Relaxed structures from a DFT study of antisite disorder in CoSi (P213); long-range order parameter 0.90, where 1 is ordered and 0 random, begun with parallel moments

They can include metastable forms, forms that only their symmetry keeps from distorting, and reference structures, such as a clean host or a free molecule. Many lattices were held, and may come from another functional. Learned potentials proposed many of the starting structures, and made any amorphous part.

A periodic cell (96 Co and 96 Si atoms, net moment 5.5 μB), relaxed in PBEsol with the lattice free:
192
Lattice="0.033 -8.7777 -8.7863 -0.0221 -8.7978 8.8062 -13.2145 0.0081 0.0413" pbc="T T T"
Co -3.81 -8.29 -8.106
Co -12.589 -8.194 -8.064
Co -8.2 -8.175 -8.098
Si -10.371 -7.974 -7.281
Si -6.07 -7.796 -7.312
Co -0.637 -10.325 -7.231
Si -5.065 -10.236 -7.227
Si -1.53 -8.075 -7.244
Co -9.455 -10.355 -7.143
Co -2.914 -9.484 -5.961
Co -7.072 -9.437 -6.038
Si -12.46 -7.178 -5.954
Co -11.617 -9.383 -5.931
Si -8.094 -7.258 -5.901
Si -3.694 -7.3 -5.852
Co -5.888 -11.578 -5.108
Si -9.463 -9.443 -5.073
Si -0.646 -9.43 -5.105
Si -0.673 -5.061 -5.052
Co -1.401 -11.615 -5.017
Co -10.36 -7.217 -4.991
Co -5.925 -7.215 -4.998
Co -1.557 -7.24 -5.027
Si -9.497 -5.065 -5.042
Co -10.447 -11.636 -4.903
Si -5.078 -9.406 -4.917
Co -8.11 -12.519 -3.786
Co -8.122 -8.158 -3.762
Co -12.577 -8.078 -3.755
Co -3.772 -12.512 -3.728
Si -12.485 -12.413 -3.681
Si -7.265 -10.296 -3.693
Si -2.859 -10.272 -3.707
Si -11.587 -10.087 -3.697
Co -3.711 -8.126 -3.687
Si -11.684 -5.876 -3.669
Si -7.285 -5.91 -3.659
Si -2.903 -5.92 -3.69
Co -3.774 -3.779 -3.735
Co -8.153 -3.747 -3.683
Si -5.905 -12.475 -2.865
Co -0.498 -10.423 -2.858
Si -1.468 -8.099 -2.869
Si -10.271 -8.047 -2.853
Si -1.569 -3.88 -2.895
Si -10.293 -3.698 -2.859
Co -5.072 -14.701 -2.765
Si -0.684 -14.634 -2.8
Si -10.098 -12.509 -2.761
Si -1.666 -12.325 -2.839
Co -9.411 -10.295 -2.834
Co -5.013 -10.332 -2.819
Si -5.902 -8.074 -2.843
Co -0.624 -5.958 -2.845
Co -9.423 -5.927 -2.796
Co -5.027 -5.937 -2.802
Si -5.909 -3.726 -2.839
Co -11.807 -13.72 -1.85
Co -2.645 -13.868 -1.586
Co -7.283 -13.752 -1.61
Co -2.776 -9.425 -1.553
Co -11.665 -9.347 -1.58
Si -3.708 -16.029 -1.452
Si -3.709 -11.695 -1.475
Co -7.225 -9.429 -1.544
Si -8.09 -7.286 -1.489
Si -3.694 -7.284 -1.48
Si -12.506 -7.248 -1.456
Co -2.866 -5.051 -1.488
Co -11.613 -5.042 -1.531
Co -7.211 -5.024 -1.504
Si -8.091 -2.898 -1.477
Si -3.711 -2.9 -1.496
Si -8.053 -15.991 -1.363
Si -8.09 -11.625 -1.444
Si -12.43 -2.957 -1.411
Si -12.417 -16.03 -1.306
Si -12.48 -11.525 -1.161
Co -1.473 -2.833 -0.776
Co -10.276 -16.107 -0.662
Co -5.871 -16.062 -0.696
Co -1.516 -16.003 -0.674
Co -10.275 -11.656 -0.675
Co -5.902 -11.597 -0.71
Si -5.065 -9.457 -0.681
Co -10.326 -7.202 -0.662
Si -9.468 -5.087 -0.654
Si -0.655 -5.114 -0.692
Si -9.476 -13.941 -0.572
Co -1.552 -11.616 -0.617
Si -0.628 -9.482 -0.637
Si -9.597 -9.389 -0.646
Co -5.933 -7.224 -0.626
Co -1.546 -7.223 -0.634
Si -5.072 -5.08 -0.646
Co -10.333 -2.83 -0.576
Si -0.682 -0.663 -0.594
Si -0.541 -13.87 -0.475
Co -5.919 -2.745 -0.468
Si -5.34 -13.821 -0.434
Co -11.728 -14.646 0.602
Co -3.716 -12.543 0.615
Co -8.043 -8.204 0.621
Si -7.469 -1.511 0.641
Si -2.766 -1.546 0.642
Si -2.862 -14.679 0.697
Si -7.153 -10.384 0.737
Si -2.893 -10.287 0.697
Co -12.611 -8.086 0.689
Co -3.746 -8.131 0.664
Si -7.299 -5.943 0.711
Si -2.888 -5.908 0.706
Co -12.539 -3.809 0.686
Co -8.151 -3.763 0.68
Co -3.762 -3.672 0.702
Si -11.687 -1.504 0.716
Co -7.216 -14.596 0.763
Co -8.352 -12.373 0.766
Co -11.674 -10.284 0.755
Si -11.625 -5.988 0.768
Co -12.736 -12.456 0.881
Si -10.566 -12.773 1.39
Co -6.038 -12.559 1.531
Co -5.002 -10.289 1.546
Co -10.231 -8.389 1.529
Si -5.904 -8.111 1.528
Si -1.529 -8.085 1.509
Si -5.937 -3.838 1.547
Si -1.496 -3.719 1.483
Co -4.883 -14.777 1.643
Co -0.747 -14.722 1.642
Si -1.607 -12.448 1.598
Si -9.62 -10.559 1.567
Co -0.741 -10.315 1.592
Co -5.028 -5.959 1.582
Co -0.63 -5.971 1.557
Co -9.439 -5.933 1.57
Si -10.306 -3.746 1.56
Co -9.438 -14.737 1.657
Si -3.868 -11.75 2.845
Si -8.183 -7.36 2.833
Si -12.473 -2.828 2.767
Co -2.838 -13.8 2.911
Si -7.973 -11.754 2.939
Co -7.251 -9.462 2.862
Co -2.867 -9.41 2.873
Si -12.419 -7.324 2.874
Si -3.714 -7.287 2.911
Co -7.282 -5.081 2.868
Co -2.843 -5.046 2.855
Si -8.108 -2.891 2.89
Si -3.661 -2.926 2.943
Co -7.341 -13.902 3.018
Co -11.723 -13.777 3.014
Si -12.514 -11.583 2.956
Co -11.678 -5.024 2.96
Co -11.733 -9.464 3.051
Si -0.71 -9.379 3.617
Si -0.684 -5.037 3.585
Si -5.159 -13.811 3.662
Co -10.266 -11.612 3.703
Si -5.122 -9.459 3.704
Si -9.492 -9.429 3.723
Si -9.491 -5.112 3.738
Si -5.143 -5.088 3.731
Co -10.319 -7.287 3.799
Co -5.992 -7.242 3.763
Co -5.965 -11.593 3.893
Co -1.589 -11.534 3.922
Co -1.527 -7.117 3.92
Si -3.098 -10.322 5.017
Co -12.618 -12.433 5.142
Si -11.555 -10.326 5.101
Si -7.33 -10.301 5.123
Co -8.16 -8.155 5.076
Co -3.809 -8.139 5.076
Si -11.594 -6.079 5.067
Si -7.323 -5.926 5.101
Si -3.104 -5.911 5.057
Co -12.68 -8.193 5.185
Si -0.666 -10.422 5.931
Si -5.965 -8.091 5.917
Si -1.625 -8.105 5.948
Co -9.449 -10.36 6.001
Co -5.087 -10.381 5.995
Si -10.294 -8.139 5.981
Co -9.454 -5.967 5.994
Co -11.776 -9.502 7.236
Co -2.801 -9.499 7.201
Co -7.29 -9.453 7.27
Si -5.11 -9.406 7.978
Si -9.531 -9.475 8.117

A periodic cell (96 Co and 96 Si atoms, net moment 8.7 μB), relaxed in PBEsol with the lattice free:
192
Lattice="0.0331 -8.7972 -8.8006 -0.0184 -8.8149 8.8184 -13.2392 0.011 0.0386" pbc="T T T"
Co -3.817 -8.306 -8.123
Co -12.614 -8.211 -8.078
Co -8.216 -8.198 -8.118
Si -1.532 -8.094 -7.256
Si -10.39 -7.989 -7.296
Si -6.078 -7.814 -7.324
Co -9.477 -10.38 -7.155
Si -5.075 -10.257 -7.241
Co -0.639 -10.348 -7.244
Co -7.084 -9.454 -6.049
Co -2.921 -9.504 -5.974
Si -12.481 -7.191 -5.967
Co -11.638 -9.4 -5.943
Si -8.107 -7.271 -5.914
Si -3.699 -7.314 -5.863
Co -5.899 -11.602 -5.119
Si -9.48 -9.461 -5.084
Si -0.646 -9.451 -5.115
Si -0.672 -5.073 -5.059
Co -1.408 -11.637 -5.03
Co -1.559 -7.257 -5.035
Co -10.38 -7.229 -5.001
Co -5.937 -7.229 -5.009
Si -9.517 -5.07 -5.049
Co -10.466 -11.661 -4.913
Si -5.085 -9.425 -4.928
Co -8.121 -12.542 -3.795
Co -8.137 -8.171 -3.772
Co -12.599 -8.092 -3.764
Co -3.776 -12.54 -3.736
Si -12.501 -12.444 -3.692
Si -7.276 -10.314 -3.703
Si -2.862 -10.294 -3.715
Si -11.608 -10.108 -3.707
Co -3.716 -8.143 -3.695
Si -11.707 -5.885 -3.675
Si -7.298 -5.919 -3.667
Si -2.906 -5.933 -3.695
Co -3.779 -3.784 -3.739
Co -8.168 -3.75 -3.69
Si -5.912 -12.496 -2.873
Co -0.495 -10.449 -2.866
Si -10.289 -8.061 -2.861
Si -5.911 -8.09 -2.85
Si -1.469 -8.117 -2.875
Si -1.572 -3.888 -2.9
Si -10.312 -3.703 -2.864
Co -5.079 -14.734 -2.772
Si -0.68 -14.671 -2.806
Si -10.113 -12.533 -2.769
Si -1.664 -12.353 -2.849
Co -5.02 -10.354 -2.826
Co -9.427 -10.311 -2.843
Co -5.036 -5.95 -2.808
Co -0.625 -5.971 -2.849
Co -9.44 -5.937 -2.802
Si -5.921 -3.733 -2.847
Co -11.822 -13.75 -1.851
Co -2.646 -13.898 -1.593
Co -7.289 -13.775 -1.618
Co -11.686 -9.365 -1.587
Co -7.234 -9.444 -1.552
Co -2.779 -9.446 -1.557
Si -3.711 -16.064 -1.458
Si -3.715 -11.72 -1.477
Si -8.104 -11.645 -1.454
Si -12.529 -7.261 -1.462
Si -8.105 -7.299 -1.494
Si -3.699 -7.3 -1.485
Co -2.871 -5.062 -1.492
Co -11.635 -5.05 -1.537
Co -7.225 -5.032 -1.508
Si -8.107 -2.902 -1.481
Si -3.719 -2.906 -1.499
Si -8.067 -16.026 -1.375
Si -12.454 -2.959 -1.415
Si -12.435 -16.059 -1.306
Si -12.501 -11.547 -1.168
Co -1.476 -2.839 -0.779
Co -10.29 -16.14 -0.668
Co -5.884 -16.091 -0.696
Co -1.513 -16.037 -0.681
Co -10.294 -11.674 -0.684
Co -5.919 -11.622 -0.698
Si -5.071 -9.48 -0.682
Si -9.617 -9.404 -0.652
Co -10.346 -7.212 -0.666
Si -9.487 -5.094 -0.657
Si -0.656 -5.124 -0.693
Si -9.499 -13.971 -0.575
Co -1.55 -11.64 -0.622
Si -0.627 -9.502 -0.64
Co -5.942 -7.238 -0.628
Co -1.549 -7.238 -0.636
Si -5.082 -5.091 -0.648
Co -10.353 -2.835 -0.579
Si -0.684 -0.665 -0.596
Si -5.321 -13.859 -0.467
Si -0.536 -13.901 -0.477
Co -5.932 -2.749 -0.469
Co -11.737 -14.674 0.608
Co -3.71 -12.586 0.609
Co -8.061 -8.217 0.618
Si -7.485 -1.514 0.642
Si -2.773 -1.55 0.642
Si -2.854 -14.716 0.699
Co -7.251 -14.621 0.747
Si -7.176 -10.388 0.729
Si -2.9 -10.313 0.696
Co -12.633 -8.099 0.685
Co -3.75 -8.148 0.662
Si -7.313 -5.953 0.709
Si -2.892 -5.919 0.705
Co -12.563 -3.814 0.685
Co -8.167 -3.769 0.68
Co -3.769 -3.68 0.7
Si -11.709 -1.504 0.715
Co -8.368 -12.394 0.756
Co -11.69 -10.302 0.756
Si -11.647 -5.996 0.767
Co -12.755 -12.48 0.877
Si -10.581 -12.791 1.391
Co -6.017 -12.602 1.542
Co -10.251 -8.398 1.53
Si -5.914 -8.126 1.527
Si -1.53 -8.102 1.508
Si -5.948 -3.844 1.547
Si -1.499 -3.725 1.483
Co -4.885 -14.807 1.638
Co -0.741 -14.755 1.642
Si -1.602 -12.474 1.595
Si -9.632 -10.572 1.567
Co -5.016 -10.312 1.556
Co -0.738 -10.337 1.592
Co -5.037 -5.971 1.582
Co -0.631 -5.983 1.559
Co -9.457 -5.942 1.57
Si -10.326 -3.752 1.562
Co -9.455 -14.766 1.667
Si -3.857 -11.773 2.848
Si -8.197 -7.373 2.834
Si -12.497 -2.83 2.769
Co -2.832 -13.827 2.918
Si -7.992 -11.769 2.939
Co -7.265 -9.478 2.863
Co -2.87 -9.43 2.873
Si -12.44 -7.334 2.875
Si -3.72 -7.302 2.912
Co -7.295 -5.089 2.869
Co -2.85 -5.057 2.856
Si -8.124 -2.894 2.893
Si -3.67 -2.932 2.945
Co -7.347 -13.916 3.019
Co -11.742 -13.801 3.02
Si -12.533 -11.603 2.955
Co -11.702 -5.029 2.968
Co -11.752 -9.478 3.054
Si -0.709 -9.397 3.62
Si -0.688 -5.045 3.592
Si -5.155 -13.848 3.678
Co -10.284 -11.63 3.709
Si -5.131 -9.472 3.711
Si -9.509 -9.444 3.728
Si -9.506 -5.118 3.74
Si -5.151 -5.096 3.734
Co -10.336 -7.297 3.804
Co -6.002 -7.254 3.767
Co -5.97 -11.614 3.888
Co -1.589 -11.555 3.927
Co -1.53 -7.133 3.921
Si -3.101 -10.341 5.023
Co -12.639 -12.453 5.146
Si -11.575 -10.343 5.108
Si -7.341 -10.32 5.127
Co -8.172 -8.168 5.079
Co -3.813 -8.155 5.081
Si -11.611 -6.089 5.075
Si -7.334 -5.935 5.104
Si -3.107 -5.924 5.062
Co -12.704 -8.203 5.19
Si -0.664 -10.445 5.939
Si -5.975 -8.106 5.924
Co -9.463 -10.377 6.009
Co -5.095 -10.403 6
Si -10.309 -8.152 5.987
Si -1.627 -8.125 5.953
Co -9.465 -5.976 6
Co -11.794 -9.515 7.243
Co -2.807 -9.517 7.211
Co -7.298 -9.471 7.277
Si -5.118 -9.425 7.988
Si -9.548 -9.494 8.128

A periodic cell (96 Co and 96 Si atoms, net moment 8.7 μB), relaxed in PBEsol with the lattice free:
192
Lattice="0.0337 -8.7921 -8.8006 -0.0154 -8.8101 8.8185 -13.235 0.0136 0.0368" pbc="T T T"
Co -3.812 -8.303 -8.125
Co -12.606 -8.192 -8.077
Co -8.211 -8.185 -8.111
Si -1.527 -8.088 -7.258
Si -10.38 -7.969 -7.288
Si -6.072 -7.808 -7.323
Co -9.476 -10.367 -7.153
Si -5.075 -10.251 -7.243
Co -0.639 -10.34 -7.246
Co -2.916 -9.499 -5.976
Co -7.081 -9.445 -6.047
Si -12.472 -7.179 -5.964
Co -11.634 -9.389 -5.944
Si -8.102 -7.261 -5.914
Si -3.692 -7.312 -5.865
Co -5.898 -11.596 -5.12
Si -9.477 -9.448 -5.084
Si -0.645 -9.447 -5.114
Si -0.664 -5.068 -5.062
Co -1.414 -11.633 -5.031
Co -1.554 -7.251 -5.038
Co -10.373 -7.216 -5.001
Co -5.927 -7.226 -5.009
Si -9.506 -5.061 -5.041
Co -10.462 -11.646 -4.914
Si -5.079 -9.423 -4.929
Co -8.116 -12.53 -3.794
Co -8.134 -8.162 -3.77
Co -12.594 -8.081 -3.765
Co -3.769 -12.538 -3.739
Si -12.487 -12.438 -3.693
Si -7.272 -10.304 -3.705
Si -2.857 -10.29 -3.715
Si -11.606 -10.097 -3.707
Co -3.713 -8.139 -3.696
Si -11.702 -5.873 -3.678
Si -7.293 -5.917 -3.662
Si -2.904 -5.931 -3.699
Co -3.78 -3.784 -3.743
Co -8.163 -3.746 -3.685
Si -5.908 -12.492 -2.878
Si -1.654 -12.357 -2.854
Co -0.496 -10.444 -2.868
Si -10.29 -8.051 -2.863
Si -5.906 -8.086 -2.852
Si -1.469 -8.112 -2.876
Co -0.626 -5.966 -2.852
Si -1.577 -3.888 -2.904
Si -10.311 -3.693 -2.864
Co -5.076 -14.726 -2.774
Si -0.679 -14.69 -2.796
Si -10.105 -12.519 -2.767
Co -5.013 -10.353 -2.83
Co -9.426 -10.298 -2.843
Co -9.439 -5.928 -2.801
Co -5.034 -5.947 -2.808
Si -5.921 -3.731 -2.846
Co -11.809 -13.729 -1.842
Co -2.638 -13.894 -1.597
Co -7.283 -13.763 -1.614
Co -11.69 -9.358 -1.584
Co -7.226 -9.436 -1.557
Co -2.779 -9.442 -1.559
Si -3.705 -16.058 -1.46
Si -3.705 -11.719 -1.482
Si -8.095 -11.633 -1.46
Si -12.529 -7.25 -1.465
Si -8.108 -7.296 -1.493
Si -3.701 -7.296 -1.485
Co -2.875 -5.058 -1.493
Co -11.637 -5.037 -1.539
Co -7.227 -5.028 -1.506
Si -8.106 -2.897 -1.476
Si -3.724 -2.905 -1.5
Si -8.061 -16.008 -1.366
Si -12.453 -2.948 -1.414
Si -12.419 -16.038 -1.297
Si -12.49 -11.526 -1.164
Co -1.478 -2.836 -0.784
Co -10.279 -16.121 -0.657
Co -5.877 -16.082 -0.695
Co -1.502 -16.026 -0.691
Co -10.284 -11.663 -0.685
Co -5.905 -11.623 -0.711
Si -5.063 -9.479 -0.688
Si -9.63 -9.394 -0.656
Co -10.349 -7.2 -0.671
Si -9.49 -5.083 -0.655
Si -0.661 -5.118 -0.694
Si -9.5 -13.946 -0.566
Co -1.538 -11.636 -0.626
Si -0.632 -9.493 -0.643
Co -5.949 -7.237 -0.623
Co -1.553 -7.23 -0.638
Si -5.087 -5.09 -0.648
Co -10.354 -2.827 -0.577
Si -0.684 -0.66 -0.596
Si -5.309 -13.855 -0.47
Si -0.525 -13.882 -0.476
Co -5.934 -2.747 -0.468
Co -11.705 -14.639 0.613
Co -3.694 -12.582 0.607
Co -8.079 -8.235 0.617
Si -2.774 -1.552 0.642
Si -7.485 -1.508 0.644
Si -2.839 -14.712 0.696
Co -8.348 -12.381 0.746
Si -7.148 -10.383 0.708
Si -2.89 -10.311 0.694
Co -12.633 -8.094 0.677
Co -3.753 -8.147 0.66
Si -7.321 -5.952 0.71
Si -2.897 -5.918 0.704
Co -12.564 -3.806 0.684
Co -8.169 -3.764 0.684
Co -3.772 -3.68 0.699
Si -11.707 -1.494 0.718
Co -7.235 -14.609 0.751
Co -11.617 -10.285 0.79
Si -11.65 -5.984 0.765
Co -12.721 -12.459 0.873
Si -10.543 -12.715 1.424
Co -6.008 -12.597 1.535
Co -10.281 -8.338 1.547
Si -5.922 -8.127 1.526
Si -1.529 -8.097 1.507
Si -5.95 -3.843 1.547
Si -1.501 -3.725 1.484
Co -4.871 -14.8 1.635
Co -0.724 -14.746 1.637
Si -1.581 -12.466 1.593
Si -9.527 -10.485 1.584
Co -5.011 -10.305 1.553
Co -0.721 -10.324 1.587
Co -5.045 -5.971 1.581
Co -0.633 -5.976 1.562
Co -9.462 -5.924 1.574
Si -10.33 -3.742 1.565
Co -9.443 -14.734 1.672
Si -3.851 -11.769 2.842
Si -8.206 -7.363 2.836
Si -12.499 -2.824 2.77
Co -2.818 -13.819 2.912
Si -7.982 -11.786 2.94
Co -7.294 -9.481 2.851
Co -2.871 -9.428 2.866
Si -12.434 -7.323 2.87
Si -3.726 -7.303 2.907
Co -7.298 -5.085 2.869
Co -2.855 -5.057 2.855
Si -8.124 -2.888 2.894
Si -3.672 -2.932 2.942
Co -7.329 -13.915 3.025
Co -11.723 -13.781 3.016
Si -12.52 -11.584 2.955
Co -11.708 -5.017 2.978
Co -11.744 -9.459 3.074
Si -0.708 -9.388 3.619
Si -0.698 -5.047 3.605
Si -5.141 -13.84 3.672
Co -10.274 -11.615 3.716
Si -5.14 -9.467 3.702
Si -9.507 -5.104 3.745
Si -5.152 -5.096 3.733
Si -9.522 -9.424 3.766
Co -10.335 -7.277 3.82
Co -6.009 -7.254 3.76
Co -5.966 -11.608 3.884
Co -1.585 -11.546 3.924
Co -1.543 -7.142 3.907
Si -3.106 -10.337 5.016
Co -12.633 -12.438 5.146
Si -11.578 -10.329 5.123
Si -7.341 -10.312 5.127
Co -8.169 -8.157 5.086
Co -3.821 -8.154 5.073
Si -11.615 -6.072 5.085
Si -7.331 -5.928 5.107
Si -3.104 -5.925 5.059
Co -12.709 -8.177 5.2
Si -0.675 -10.443 5.938
Si -5.974 -8.1 5.924
Si -1.642 -8.133 5.943
Co -9.46 -10.364 6.018
Co -5.097 -10.396 5.998
Si -10.307 -8.135 6
Co -9.461 -5.965 6.007
Co -2.81 -9.515 7.213
Co -11.786 -9.498 7.252
Co -7.297 -9.462 7.281
Si -5.116 -9.42 7.988
Si -9.541 -9.481 8.138

A periodic cell (96 Co and 96 Si atoms, net moment 9 μB), relaxed in PBEsol with the lattice free:
192
Lattice="4.4271 -8.8514 4.4474 13.1952 4.3898 0.0146 0.0187 4.3777 13.2273" pbc="T T T"
Si 10.285 2.859 0.632
Co 4.944 0.601 0.661
Si 7.245 0.771 1.532
Co 3.78 -1.572 1.571
Si 2.79 0.686 1.573
Si 11.708 0.65 1.557
Co 8.232 2.823 1.607
Co 12.566 2.788 1.567
Co 1.584 -0.769 2.839
Si 5.13 1.56 2.83
Co 10.369 3.747 2.816
Si 9.508 -2.936 2.896
Si 5.105 -2.8 2.912
Co 10.359 -0.658 2.881
Co 14.738 -0.695 2.895
Co 5.995 -0.625 2.886
Si 9.51 1.487 2.924
Si 13.9 1.476 2.913
Si 3.722 -0.697 3.71
Si 8.131 -0.685 3.75
Si 12.507 -0.732 3.738
Si 8.137 3.691 3.692
Si 12.581 3.779 3.655
Si 3.58 -5.134 3.815
Co 2.876 -2.875 3.782
Co 7.261 -2.898 3.772
Co 11.677 -2.923 3.764
Co 16.054 -2.925 3.829
Co 2.928 1.504 3.781
Co 7.269 1.539 3.805
Co 11.652 1.564 3.782
Si 8.41 -5.219 3.912
Co 5.106 -3.894 4.927
Co 5.067 -8.338 5.003
Si 10.33 -1.578 4.976
Co 5.072 0.62 5.041
Co 13.83 -3.814 5.103
Co 9.445 -3.674 5.118
Si 14.674 -1.589 5.148
Si 1.531 -1.525 5.067
Si 5.943 -1.544 5.103
Co 0.682 0.602 5.119
Co 13.858 0.584 5.055
Si 5.897 2.869 5.111
Si 10.344 2.907 5.077
Co 10.343 -5.979 5.166
Co 9.505 0.584 5.176
Si 5.839 -6.136 5.393
Co 3.639 -5.93 5.941
Si 11.636 -3.898 5.87
Si 2.901 -3.757 5.939
Si 7.291 -3.756 5.905
Si 2.908 0.668 5.915
Si 7.297 0.652 5.947
Si 11.754 0.694 5.892
Co 8.15 2.821 5.949
Si 11.729 5.064 5.924
Si 16.211 -3.771 5.998
Co 3.795 -1.638 5.962
Co 12.457 -1.594 6.034
Co 3.756 2.84 5.981
Co 12.557 2.849 5.969
Co 8.095 -6.005 6.071
Co 8.263 -1.555 6.092
Co 1.569 -0.648 7.234
Si 5.08 1.497 7.197
Si 13.926 1.515 7.179
Co 5.097 -7.346 7.305
Co 6.039 -5.002 7.284
Si 13.865 -2.975 7.295
Si 5.083 -2.946 7.3
Co 5.917 -0.676 7.265
Si 10.305 -0.745 7.298
Si 0.697 1.514 7.286
Si 9.528 1.594 7.278
Co 10.397 3.727 7.279
Co 6.054 3.867 7.311
Co 10.39 -5.084 7.416
Si 9.39 -3.099 7.352
Co 14.744 -0.651 7.392
Si 3.7 -0.741 8.043
Si 3.794 -5.304 8.104
Si 8.172 3.53 8.113
Si 12.515 3.67 8.136
Si 8.113 -5.173 8.218
Co 15.976 -2.954 8.226
Co 7.234 -2.909 8.217
Co 11.528 -2.76 8.183
Si 12.626 -0.768 8.207
Co 11.726 1.397 8.188
Co 2.953 1.51 8.24
Si 3.744 3.668 8.172
Co 11.621 6.024 8.173
Co 2.755 -2.857 8.314
Si 7.909 -0.749 8.257
Co 7.084 1.482 8.284
Co 5.073 -3.943 9.339
Co 9.501 0.511 9.287
Co 9.322 5.036 9.251
Co 13.718 5.055 9.389
Si 5.92 -6.065 9.462
Co 13.854 -3.818 9.481
Si 14.762 -1.654 9.52
Si 1.472 2.838 9.544
Si 10.409 2.887 9.501
Si 14.813 3.119 9.523
Co 9.421 -3.81 9.562
Si 4.956 0.706 9.572
Si 14.097 0.74 9.558
Si 6.031 3.038 9.567
Si 5.867 -1.794 9.673
Si 10.269 -1.653 9.693
Si 11.698 -3.847 10.208
Co 3.768 -1.259 10.276
Co 12.7 2.62 10.345
Co 12.492 7.289 10.307
Si 7.184 -3.786 10.444
Co 8.096 -1.585 10.429
Co 16.986 -1.622 10.424
Si 11.604 0.589 10.36
Si 7.469 0.689 10.41
Co 3.881 2.73 10.391
Co 8.259 2.81 10.356
Si 11.645 5.178 10.428
Si 3.266 -3.619 10.53
Co 12.534 -1.659 10.508
Si 2.565 0.831 10.522
Si 7.454 5.046 10.559
Co 14.778 -0.54 11.48
Co 5.938 -0.439 11.529
Co 5.139 -2.883 11.638
Si 14.07 -2.913 11.64
Co 1.701 3.754 11.635
Co 9.471 5.926 11.642
Co 6.017 -5.215 11.748
Co 10.354 -0.752 11.746
Co 10.457 3.657 11.655
Co 5.963 3.755 11.725
Si 9.386 -2.944 11.756
Si 9.545 1.501 11.75
Co 14.807 3.632 11.81
Co 13.85 5.907 11.756
Si 5.111 1.602 11.95
Si 13.934 1.552 11.941
Si 3.789 -0.777 12.531
Si 12.586 -0.574 12.525
Si 8.237 3.735 12.549
Si 12.6 3.757 12.508
Si 12.579 7.91 12.516
Si 11.724 -2.913 12.635
Si 8.049 -0.739 12.599
Si 16.978 -0.661 12.555
Co 11.683 1.545 12.589
Co 7.31 1.574 12.613
Si 3.718 3.688 12.576
Co 7.266 5.856 12.627
Co 7.367 -2.989 12.682
Co 2.964 1.475 12.69
Co 16.052 1.531 12.745
Co 11.614 5.852 12.681
Si 5.815 -1.697 13.6
Si 1.509 2.76 13.84
Co 9.536 -3.765 13.943
Co 9.454 0.601 13.87
Si 10.366 2.87 13.945
Co 5.117 -3.858 13.959
Si 10.227 -1.529 13.984
Co 5.139 0.525 14.004
Co 13.892 0.56 13.964
Si 14.76 2.836 14.03
Si 5.983 2.914 13.974
Co 13.902 4.948 13.981
Co 9.489 4.989 13.955
Si 14.697 -1.637 14.091
Co 12.461 -1.652 14.544
Si 11.729 0.638 14.741
Si 7.356 0.709 14.745
Si 7.354 -3.756 14.804
Si 2.95 0.623 14.805
Si 16.132 0.608 14.805
Co 8.205 2.828 14.834
Co 12.588 2.78 14.83
Co 3.932 -1.6 14.931
Co 8.078 -1.553 14.907
Co 10.455 -0.679 16.034
Si 6.027 -0.799 16.123
Si 5.051 -3.13 16.153
Co 14.831 -0.648 16.163
Si 13.912 1.432 16.189
Si 9.556 -2.893 16.262
Co 7.165 -2.769 17.032
Si 12.567 -0.904 16.961
